| Formula | Space group | Functional | Result |
|---|---|---|---|
| cubic Mo3W | Fm-3m | r2SCAN | modulus of rigidity (G) 137 GPa; E-modulus 354 GPa |
| tetragonal NiMg2Sc | I4/mmm | r2SCAN | room-temperature resistivity 18.1 μΩ-cm |
| triclinic Li2Mn3B3O9 | P1 | r2SCAN+U | cell volume per atom 10.2 Å^3/atom |
| cubic cobalt sulfarsenide | P213 | HSE06 | calculated direct band gap 2.09 eV |